First-principles data

the reaction RuO(PhEt)* → Ru(PhEt)* + O* on Ru(10-15) (PhEt: ethylbenzene) was studied in r²SCAN+rVV10//rev-vdW-DF2 (remark: this method puts whole depositions too far uphill), where its energy of reaction with all species adsorbed separately equals -0.72 eV. Within r²SCAN-D4//ωB97X-D3(BJ), the gas-phase dissociative electron attachment e⁻ + InMe(tBu) → InMe⁻ + tBu (remark: not checked against measurements) is found to have a thermodynamic threshold (T = 0 K) of 0.30 eV. Within HSE06, Li on Ga's site in wurtzite GaN (P63mc) (charge +1, spin 3/2, about Cs symmetry, nucleus: Ga with 4 N at 1.92 to 1.96 Å, 3.84 Å from the atom with the most spin, mean of 3 alike) (remark: a lower, rearranged state exists; the ground state is unsure) is found to have a ⁶⁹Ga quadrupole coupling constant of -9.83 MHz, an electric field gradient asymmetry parameter of 0.29, a Voronoi atomic spin population ρ of -0.002 electrons, a s-orbital spin population in the atom's PAW sphere of -0.002 electrons and an integrated d spin density inside the atomic PAW sphere of 0.003 electrons. Within PBEsol, S at the coincidence interface of Ru(0001) with Al-terminated α-Al2O3(0001) (solute coverage 1 atom per 0.76 nm², 3:1 coincidence cell, 30° rotation, Al₂O₃ strained -1.6% and -1.6%) (remark: not checked against measurements; an idealized interface, with no sites tried inside the Al2O3; the cell's two interfaces act on each other across the thin layer; a lower structure may exist) is found to have an impurity segregation energy from substitutional solution in bulk ruthenium, energetically most favourable site (negative if bound) of -1.76 eV. aqueous-phase scission of the germanium–tellurium bond in GeH₂(OH)-TeGeH₃ (a molecular model for GeTe) by H₃PO₄ (direct mechanism with no adduct intermediate, 3 additional explicit waters, etchant concentration 1 mol/L) was studied in ωB97M-V/SMD//B3LYP-D4 (remark: this method missed its lab check; the vibrations don't confirm a saddle), where its ΔG‡ component at 25 °C from the electronic energy in vacuum equals -64.2 kJ/mol, its implicit solvation contribution to the free energy barrier at 25 °C equals 63.9 kJ/mol, its zero-point component ΔE_ZPE of the Gibbs activation energy at 25 °C equals 11.5 kJ/mol, its thermal enthalpy term in the activation free energy at 25 °C equals -5.2 kJ/mol and its −TΔ‡S (25 °C) equals 67.5 kJ/mol. An O atom (neighbours Ga at 1.83 Å (which has 3 O), Zn at 1.94 Å (4 O), Ga at 1.99 Å (5 O); 5.79 Å from the defect) at an O vacancy holding one H (charge 0; as H on metal; the missing O was bonded to 2 Ga and 1 Zn; nearest metals Zn at 1.9 Å, Ga at 1.9 Å, Ga at 2.3 Å, Zn at 3.3 Å and Ga at 3.3 Å) in amorphous ternary oxide containing gallium and zinc in a mole ratio of 1 to 1 was studied in HSE06 on r²SCAN geometries (remark: not checked against measurements; a learned potential made the glass; this form is never the stable one in HSE06), where its contact hyperfine parameter for O-17 equals -29.6 MHz, its principal ¹⁷O HFCC (smallest in magnitude) equals -12.1 MHz, its principal ¹⁷O HFCC (middle in magnitude) equals -12.4 MHz and its largest-magnitude ¹⁷O A-tensor principal component equals -64.3 MHz. Within r²SCAN+rVV10, a C atom (bonded to 2 H, C and In, and to Zn of the surface) of intact adsorbed InEt3 on bare amorphous InGaZnO4 (coverage 0.86 per nm²) (remark: one small patch, and a learned potential made the glass; at best metastable, as a reacted form is lower) is found to have a C–H bond length of 1.10 Å, a r(C-C) of 1.52 Å, a C–In bond length of 2.31 Å, a carbon–zinc bond distance to the surface of 2.28 Å and a height h above the top non-H atom of the adsorbate-free slab of 0.6 Å. Within scalar-relativistic LDA, an isolated B⁰–In⁰ atom pair (energies in the center-of-mass system, collision at zero impact parameter, lowest state found) (remark: not checked against measurements) is found to have a minimum approach distance at an energy of 1 eV of 1.601 Å, a minimum approach distance at an energy of 3 eV of 1.508 Å, a minimum approach distance at an energy of 10 eV of 1.320 Å, a minimum approach distance at an energy of 30 eV of 1.081 Å, a minimum approach distance at an energy of 100 eV of 0.816 Å and a minimum approach distance at an energy of 300 eV of 0.606 Å.